O vacancy with added 2 H near the interface of orthorhombic Hf0.5Zr0.5O2(100) on amorphous SiO2, 0.3 Å into the orthorhombic Hf0.5Zr0.5O2 from interface 1; HISS (remark: one site in one model; the same calculation in HSE06 missed its lab check); CTL (+2/0) relative to the o-Hf0.5Zr0.5O2 VBM 4.50 eV; CTL (0/-2) relative to the o-Hf0.5Zr0.5O2 VBM 5.79 eV